DFT results

Calculations on K₂LiP (space group No. 63) with r²SCAN yield an elastic Debye temperature of 271.4 K. With mBJ, we obtain for Ba₂Lu₂O₅ (space group No. 123) (remark: doubtful) a hole mass (harmonic mean over directions) of 1.849 m_e.